DFT results

orthorhombic CaHf2LuN4 [Imma] was studied in r2SCAN meta-GGA, where its difference in %R between polarizations (λ = 633 nm) equals 3 points, its avg. imaginary dielectric constant from band-to-band transitions (800–2500 nm) equals 0.9, its average 700–1350 nm optical absorption per particle volume for a small spherical nanoparticle in water equals 35.8 μm² per μm³ and its average 400–700 nm optical absorption per particle volume for a small spherical nanoparticle in water equals 4.4 μm² per μm³.
Within DFT (PBEsol), Zn(OH)Cl [Pna21] is found to have a bulk modulus of 10 GPa.
Within HSE06 hybrid DFT, rhombohedral La3O6Y [R-3] is found to have a computed min. direct gap of 5.40 eV, a computed Eg (with SOC) of 5.37 eV, a ρ_calc of 5.75 g/cc and a decomposition energy ΔEd (compound minus competing phases) of 1 meV/atom.
Within r2SCAN+rVV10, orthorhombic AgBi8Cu7O8S6Se2 [Pmm2] is found to have a magnetic moment of 0.00 μB/atom.
CaSnTe2 [P4/mmm] was studied in r2SCAN+rVV10, where its formation energy per atom equals -1.09 eV/atom.
CuHgTeBr [Pmma] was studied in HSE06+D3, where its average volume per atom equals 27.9 Å³ per atom.
K5MnZrTaO5F6 [P4/nmm] was studied in PBEsol+U, where its optical permittivity ε_opt equals 3.09, its lowest optical phonon frequency equals -86 cm⁻¹, its highest phonon frequency at Γ with the non-analytical term correction equals 860 cm⁻¹, its largest principal Born effective charge of Zr equals 7.12 e and its highest principal index of refraction equals 1.82.
Within r2SCAN meta-GGA, MgGaON [Pca21] is found to have a magnetic moment of 0.00 μB/atom.
Within HSE06, without spin-orbit coupling, HoHCl2 [P63/mmc] (remark: 4f levels left out) is found to have a computed bandgap of the photodiode absorber of 5.40 eV.
monoclinic O6PbRh2Ti [C2/m] was studied in r2SCAN meta-GGA, where its magnetic moment equals 0.00 μB/atom.
Within HSE06 hybrid DFT, monoclinic BaC2O5 [Cm] is found to have an optical permittivity ε_opt of 2.45, a lowest Γ-point optical vibrational wavenumber of 46 cm⁻¹ and a highest phonon frequency at Γ with the non-analytical term correction of 1863 cm⁻¹.
Within r2SCAN meta-GGA, monoclinic NbO6Sr2Zr [P21/c] is found to have a formation energy per atom of -3.31 eV/atom.
cubic BaCsHfNbO6 [F-43m] was studied in HSE06 hybrid DFT, where its computed min. direct gap equals 3.81 eV and its computed Eg (with SOC) equals 3.73 eV.
cubic AuInTi [F-43m] (temperature: 300, bands: hse06, carriers: holes, doping: 19) was studied in AMSET without the carriers' screening of phonons (r2SCAN's bands fitted to HSE06's, with spin-orbit coupling), where its polar optical phonon scattering rate of holes in the pure crystal at 300 K equals 13.7 per ps, its p-type Seebeck coefficient S (10¹⁹ cm⁻³, 300 K, AMSET) equals 488 μV/K and its thermoelectric power factor (PF) anisotropy ratio, best/worst axis, with hole doping optimized for the best axis (AMSET, T = 300 K) equals 1.0.
Within Boltzmann equation in r2SCAN, tetragonal AlRu4SiTaTi [P4/mmm] (temperature: 300) (remark: without scattering by electrons) is found to have a κl,avg at T = 300 K (r²SCAN) of 16.8 W/(m K), a lattice thermal conductivity along the least conductive direction at 300 K (BTE, r2SCAN) of 16.75 W/(m K) and a κL anisotropy (max/min) at 300 K from the r²SCAN phonon BTE of 1.01.
Na4ReO5 [P-1] was studied in r2SCAN meta-GGA, where its average volume per atom equals 11.6 Å³ per atom.